Computed values

tetragonal titanium tetrafluoride (I4/mmm); PBE+D3(BJ); length of lattice vector a 3.914 Å; volumetric mass density 3.241 g/cm3; nearest-neighbor distance averaged over all atoms 1.859 Å; average distance from Ti to its 6 nearest neighbors 1.902 Å; vs experiment: TiF4 (Pnma): density 2.798 g/cm³ (293.7 K)